Compound & Symmetry & Theory & Bulk modulus K [GPa] \\
\hline
In3AlGa2N6 & Cm & GFN1-xTB (tight binding) & 87 \\
ordered Ta0.5Nb0.5B & Amm2 & GGA-PBEsol & 293 \\
CdAlGaTe4 & I-4 & DFT-LDA & 35 \\
Si2Ge5C & P-42m & r²SCAN & 94 \\
ordered Hg0.8Zn0.2Se & R3m & Stillinger-Weber (force field) & 55 \\
CoMoGe2 & P21 & PET-OMat-S (machine-learned potential) & 158 \\
ScInAlGaO6 & R3 & MACE-MPA-0 (machine-learned potential) & 183 \\
Y2Re4Si2BC & C2/m & MACE-MPA-0 (machine-learned potential) & 177 \\
Ca3MgSe4 & Pm-3m & SevenNet-0 (machine-learned potential) & 50 \\
In4AlGa3O12 & R3 & MACE-MPA-0 (machine-learned potential) & 165 \\
ordered Mg0.75Zn0.25Se & Pm-3m & PBE+D3 & 67 \\
Mg3Al2O6 & R3m & SevenNet-l3i5 (machine-learned potential) & 155 \\
Mg3ZnS3Te & Amm2 & GGA-PBE & 51 \\
ordered TiSi0.5Ge0.5N2O & P1 & MACE-MPA-0+D3(BJ) (machine-learned potential) & 53 \\
ordered MgSn0.5Si0.5O3 & R3 & rigid-ion Morse (force field) & 163 \\
CaMg2Ni3H9 & P-3m1 & MACE-MPA-0 (machine-learned potential) & 94 \\
IrPtSi2 & Pmn21 & PET-MAD-S 1.6 (machine-learned potential) & 180 \\
W2MoSi6 & C222 & PET-OMAD-S (machine-learned potential) & 211 \\
SnGe2O6 & C2 & DFT-LDA & 37 \\
ordered Cd0.5Mg0.125Hg0.375S0.5Se0.5 & P3m1 & PET-OMat-S (machine-learned potential) & 48 \\
Al8Te2Se3S3 & P3m1 & PET-OMat-S+D3(BJ) (machine-learned potential) & 30 \\
ThCoSn & P-62m & PET-OMat-S (machine-learned potential) & 108 \\
Rb4PCl & Pmn21 & PET-OMat-S (machine-learned potential) & 7 \\
Sn5GeC6 & P31m & PET-OMAD-S+D3(BJ) (machine-learned potential) & 139 \\